Computed values

We ran GGA-PBE on monoclinic AuCu2Mn3Sn2 (Pm, #6) and found that its magnetization M is 1.1 Bohr magnetons per atom.
We ran r²SCAN on delta-MoN (P63mc) and found that its electronic DOS in a window of about ±0.4 eV centered on the Fermi energy is 0.375 states/eV per atom.
When the (001) surface of orthorhombic nickel germanide (Pnma, #62) (11.5 Å film) is calculated with GGA-PBEsol, the electronic DOS in a window of about ±0.2 eV centered on the Fermi energy is 0.460 states/eV per atom.
We ran rVV10 on hexagonal titanium monocarbide (P63/mmc, #194) and found that its electronic DOS in a window of about ±0.2 eV centered on the Fermi energy is 0.127 states/eV per atom.
We ran vdW-DF-cx on the (010) surface of orthorhombic Cu2Ni (Immm, #71) (3.5 Å film) (remark: doubtful) and found that its work function φ is 4.7 eV.
We ran AM05 on the (110) surface of orthorhombic BiNbTe4 (Imma, #74) (5.7 Å film) (remark: doubtful: it includes the strain energy of another functional's geometry) and found that its surface formation energy is 0.2 J m⁻².
When the (0001) surface of C40 tantalum disilicide (P6422, #181) (4.4 Å film) is calculated with GGA-PBE, the electronic DOS in a window of about ±0.2 eV centered on the Fermi energy is 0.605 states/eV per atom.
When the (110) surface of orthorhombic Fe2NiPt (Pmmm, #47) (4.2 Å film) is calculated with optB88-vdW, the electronic DOS in a window of about ±0.2 eV centered on the Fermi energy is 1.101 states/eV per atom, the spin polarization near E_F is -63.23 % and the largest local magnetic moment (spin contribution) is 3.035 μ_B.